Simulation summary

Ca2Ge4AsP3 (Pm) by r2SCAN+rVV10 -> minimum first-shell distance around Ca 2.885 Å, maximum distance from Ca to its first-shell neighbors 2.946 Å
Ca2MoO5 (No. 5) by HSE -> minimum first-shell distance around Ca 2.267 Å, maximum distance from Ca to its first-shell neighbors 2.632 Å
ordered Sr0.5Ca0.5GeSe2 (No. 10) by r²SCAN -> minimum first-shell distance around Ca 2.983 Å, maximum distance from Ca to its first-shell neighbors 2.990 Å
Ca5NbO6 (No. 12) by GGA-PBEsol -> minimum first-shell distance around Ca 2.325 Å, maximum distance from Ca to its first-shell neighbors 2.441 Å
ordered CaIn1.5Ga0.5Te4 (No. 6) by HSE -> minimum first-shell distance around Ca 3.329 Å, maximum distance from Ca to its first-shell neighbors 3.525 Å